First-principles data

Q: What does r²SCAN give for chalcopyrite BeGeAs$_{2}$?
A: The shear modulus is 58 GPa and the Young's modulus is 140 GPa.

Q: What does r²SCAN give for MnNi$_{4}$Ga$_{3}$ (space group R-3m)?
A: The bulk modulus is 170 GPa.

Task: estimate the r²SCAN result for V$_{3}$WIr$_{4}$ (space group Cmmm).
Answer: bulk modulus 305 GPa

Task: estimate the r²SCAN result for Y$_{4}$Si$_{3}$ (space group I-43d).
Answer: shear modulus 47 GPa and Young's modulus 117 GPa